DFT results

ScHf2 (C2/c)
functional: DFT (r2SCAN)
avg. Im ε_inter for λ from 800 to 2500 nm: 33

KCr(C2O4)2·2H2O (C2/m)
functional: r2SCAN+U
magnitude of the Cr quadrupole coupling constant: 8.34 MHz
highest zero-field quadrupole resonance frequency of the Cr nuclei: 4.21 MHz
Vzz(H): 2.96 ×10²¹ V/m²
η of the EFG at H: 0.14
magnitude of the H quadrupole coupling constant: 0.205 MHz
highest zero-field quadrupole resonance frequency of the H nuclei: 0.161 MHz

γ′-Cu3Al
functional: DFT (r2SCAN)
avg. Bader vol. (Cu): 13.7 Å^3
avg. Bader vol. (Al): 7.1 Å^3

BaCdSbH (P4/nmm)
functional: r2SCAN+rVV10
mean Bader charge on barium atoms: 1.38 e
mean Bader charge on cadmium atoms: 0.27 e
mean Bader charge on antimony atoms: -0.94 e
mean Bader charge on hydrogen atoms: -0.71 e

RbKPbF6 (P-31c)
functional: r2SCAN + SOC
spin-splitting energy ΔE (VB): 0.00 meV
k-linear spin-splitting coefficient of the valence band: 0.00 eV Å
SOC-induced conduction-band spin splitting: 0.00 meV
conduction-band spin-splitting coefficient α: 0.00 eV Å

HgZnTe2 (Cm)
functional: r2SCAN+rVV10
elastic stiffness constant C46: 5.8 GPa

Y2Pt2Ga (C2/c)
functional: DFT (r2SCAN)
Y 4d contribution to N(EF) in states per eV per Y atom: 0.73
Pt 5d contribution to N(EF) in states per eV per Pt atom: 0.17
Ga 4s contribution to N(EF) in states per eV per Ga atom: 0.030
Ga 4p contribution to N(EF) in states per eV per Ga atom: 0.58

CaIr2Ga2 (I4/mmm)
functional: DFT (r2SCAN)
DOS at EF: 0.23 per eV per atom

Sc3Al3C (Fd-3m)
functional: DFT (r2SCAN)
avg. Bader vol. (Sc): 11.7 Å^3
avg. Bader vol. (Al): 21.0 Å^3
avg. Bader vol. (C): 20.0 Å^3

BaPtCuGa5 (Imm2)
functional: DFT (r2SCAN)
compression modulus: 70 GPa

ice XI (H2O)
functional: r2SCAN+rVV10
elastic stiffness constant C11: 23.7 GPa
elastic stiffness constant C12: 12.2 GPa
elastic stiffness constant C13: 10.0 GPa
elastic stiffness constant C22: 22.8 GPa
elastic stiffness constant C23: 11.2 GPa
elastic stiffness constant C33: 21.9 GPa

GeSe (Imm2)
functional: r2SCAN+rVV10
density of states effective mass for electrons: 0.60 mₑ
effective density of states in the conduction band at room temperature: 1.2e+19 cm^-3
energy separation to the next conduction band: 1.42 eV
hole effective mass: 0.46 mₑ
valence band DOS mass: 1.7 mₑ
effective valence band density of states (300 K): 5.5e+19 cm^-3